Computed values

crystal	theory	remark	result
hexagonal Si3N4 (11-20)/tetragonal SnO2 (100) heterojunction	r2SCAN+rVV10 with HSE06 band edges	-	VBM of the film relative to the substrate 2.64 eV; CBM of the film relative to the substrate 5.58 eV
tetragonal ZnSiAs2 (101)/tetragonal CuGaSe2 (101) heterojunction, coincidence cell 2	HSE06 hybrid DFT	this method missed its lab check	VBM of the film relative to the substrate 0.57 eV; CBM of the film relative to the substrate 0.89 eV
Fd-3m Ge(110) on I-42d CdSiAs2(110)	r2SCAN+rVV10	not checked against measurements	VBM of the film relative to the substrate 0.80 eV; CBM of the film relative to the substrate 0.05 eV
cubic ZnSe (110)/rhombohedral AlF3 (10-14) heterojunction	r2SCAN+rVV10 with HSE06 band edges	-	VBM of the film relative to the substrate 6.42 eV; CBM of the film relative to the substrate -1.98 eV
Ia-3 Y2O3(110) on Ia-3 Lu2O3(110)	r2SCAN+rVV10 with HSE06 band edges	-	VBM of the film relative to the substrate -0.33 eV; CBM of the film relative to the substrate -0.37 eV
orthorhombic BaSiO3 (001)/hexagonal BN (0001) heterojunction	r2SCAN+rVV10 with HSE06 band edges	-	VBM of the film relative to the substrate 0.07 eV; CBM of the film relative to the substrate 1.01 eV
R-3m Sr2NBr(10-14) on F-43m GaSb(110)	r2SCAN+rVV10 with HSE06 band edges	-	VBM of the film relative to the substrate -0.98 eV; CBM of the film relative to the substrate 1.28 eV
P-4m2 InGaSb2(100) [zincblende (110)] on Ia-3 La2O3(110)	r2SCAN+rVV10 with HSE06 band edges	-	VBM of the film relative to the substrate 2.40 eV; CBM of the film relative to the substrate -2.40 eV
tetragonal TeO2 (110)/cubic PbSe (111) heterojunction	r2SCAN+rVV10 with HSE06 band edges	-	VBM of the film relative to the substrate -2.71 eV
cubic Si (110)/cubic Ca3BiN (110) heterojunction	r2SCAN+rVV10 with HSE06 band edges	-	VBM of the film relative to the substrate -0.97 eV; CBM of the film relative to the substrate -0.56 eV
I41/amd SrCu2O2(100) on R-3m GeSb2Te4(0001)	r2SCAN+rVV10 with HSE06 band edges	-	VBM of the film relative to the substrate -0.61 eV
Cmce BaB2Se6(001) on Fd-3m MgAl2O4(110)	r2SCAN+rVV10 with HSE06 band edges	-	VBM of the film relative to the substrate 2.14 eV; CBM of the film relative to the substrate -2.54 eV
I-42m Cu2ZnSiTe4(001) on P42/nmc ZrO2(001)	r2SCAN+rVV10 with HSE06 band edges	-	VBM of the film relative to the substrate 4.77 eV; CBM of the film relative to the substrate -0.05 eV
rhombohedral MgTiO3 (0001)/rhombohedral Fe2O3 (0001) heterojunction	r2SCAN+rVV10 with HSE06 band edges	-	VBM of the film relative to the substrate -1.46 eV; CBM of the film relative to the substrate 0.36 eV
Pnma YScO3(110) on Pmc21 AlGaN2(100) [wurtzite (11-20)]	r2SCAN+rVV10 with HSE06 band edges	-	VBM of the film relative to the substrate -1.21 eV; CBM of the film relative to the substrate 0.70 eV
tetragonal CuInS2 (110)/tetragonal InGaP2 (100) [zincblende (110)] heterojunction	HSE06 hybrid DFT	not checked against measurements	VBM of the film relative to the substrate -0.07 eV; CBM of the film relative to the substrate -0.67 eV